Q: What does r2SCAN give for GaAlP2 (P3m1) (+3.6% shear strain between [1-100] and [0001])?
A: The lowest optical phonon at the zone centre (negative if imaginary) is 96.83 cm⁻¹, the mean lattice thermal conductivity at 300 K is 55.71 W/(m K), the lattice thermal conductivity across the c axis at 300 K is 60.55 W/(m K), the lattice thermal conductivity along the c axis at 300 K is 46.02 W/(m K) and the mean lattice thermal conductivity at 300 K with a single isotope of each element is 57.03 W/(m K).